First-principles data

When an O atom (bonded to 1 In, 1 Ga and 1 Zn; 3.35 Å from the defect) at interstitial H (charge +1; as a hydroxyl; nearest metals In at 2.5 Å, Ga at 2.5 Å, In at 2.6 Å, In at 2.7 Å and Zn at 2.8 Å) in a-InGaZnO (In:Ga:Zn = 3:1:2) is calculated with LAK on r2SCAN geometries (remark: such values missed their lab check; a learned potential made the glass), the nuclear quadrupole coupling constant C_Q of ¹⁷O is 4.38 MHz.
We ran PBEsol on rescaled r2SCAN geometries on trigonal Pd$_{2}$Al$_{3}$ (P$\bar{3}$m1, trigonal) (remark: not checked against measurements) and found that its bulk ballistic conductance per unit area along [1$\bar{2}$10] at 300 K is 0.558 ×10¹⁵ S/m².
We ran DD-PBE0 on F_i in a-In-Ga-Zn-O (In:Ga:Zn = 2:1:2) (remark: a learned potential made the glass; not checked against measurements; a lower hop is often missed; one hop doesn't show how mobile it is) and found that its σ(E$_{a}$) over sites, lowest single hop of F, q = -1 is 0.44 eV.
When O interstitial at the Σ3 (111)[1$\bar{1}$0] symmetric tilt grain boundary in CsCl-type NiAl (areal solute density 1/0.57 nm⁻²) is calculated with RPBE (remark: not checked against measurements; the fracture surfaces are metastable), the ΔW$_{sep}$ per solute atom (Rice-Wang), solute at the most stable site of either fracture surface, negative for embrittlement is -1.53 eV.